At the LDA level, a TiNbRu<sub>2</sub>(110) slab (space group Fm-3m) (8.7 Å thick) (remark: doubtful) shows a density of states within about 0.2 eV of the Fermi energy of 0.715 states/eV per atom.